First-principles data

According to r2SCAN+U+rVV10, Cu2MnI4 [P-42m] has an electron effective mass in the ab plane of 0.58 mₑ and an electron effective mass along [001] of 1.0 mₑ. According to r²SCAN, Rb3KAs2O5 [Cm, no. 8] has a [101]-direction electron mass of 0.90 mₑ, an electron effective mass along the b axis of 3.8 mₑ and an electron effective mass along a direction 16° from [10$\bar{1}$] of 3.9 mₑ.